{"formula": "Ge(100)-(2×1) slab, one SH plus one H per dimer, every SH on the same row side", "case": "etch step (*Ge)2(*GeH)Ge(SH) + HF(g) + HF(g) → (*Ge)2GeF(SH) + *GeH2 + HF(g) (HF breaking the Ge-Ge dimer bond, with a second HF as the proton's relay), site Ge starting with bonds to S at 2.26 Å and to Ge at 2.45, 2.46, 2.50 Å, 1.28 nm² cell", "xc": "r2SCAN+rVV10", "zero-point correction to the co-adsorption energy of both molecules before reaction [eV]": 0.13, "zero-point correction to the reaction energy (from the separated reactants to the separated products) [eV]": 0.01}